Calculated properties

PBEsol ΔSCF on r2SCAN geometries gives scandium incorporated on the boron sublattice in cubic boron arsenide (F-43m, no. 216) (charge 0, atom: B with 4 As at 2.04 to 2.11 Å and 1 Sc at 2.67 Å, 2.7 Å from the defect) (remark: such values missed their lab check, which had only other elements; one k-point can split like atoms by about 0.3 eV) a B 1s BE shift vs. pristine crystal of 0.21 eV. r2SCAN ΔSCF predicts that a boron-on-nitrogen antisite defect complexed with a nitrogen-on-boron antisite defect in h-boron nitride (P63/mmc, no. 194) (at the measured lattice, charge 0, atom: B with 2 N at 1.41 to 1.45 Å and 1 B at 1.67 Å, 1.6 Å from the defect) (remark: such values missed their lab check, which had only other elements) has a B 1s BE shift vs. pristine crystal of -1.38 eV, an initial-state B 1s binding-energy shift with respect to the pristine crystal of -1.07 eV and a final-state contribution to the B 1s core-level shift relative to the perfect crystal of -0.31 eV.